Crystal; Space group; System; Method; Mean width of the phonons, as a share of their frequency, at 300 K by the Boltzmann equation in r2SCAN, with one element's mass changed [%]; Share of the lattice thermal conductivity that is tunnelling between modes at 300 K by the Boltzmann equation in r2SCAN, with one element's mass changed [%]; Share of the heat-carrying phonons' scattering that is by four-phonon collisions at 300 K by the Boltzmann equation in r2SCAN, with one element's mass changed [%]; Free path beyond which half of the heat is carried at 300 K by the Boltzmann equation in r2SCAN, with one element's mass changed [nm]
MnGeO4; Cmmm; temperature: 300, mass of: Mn, mass: 28.1; Boltzmann equation in r²SCAN, with Mn's mass set to 28.1; 0.89; 0.58; 3.6; 70.8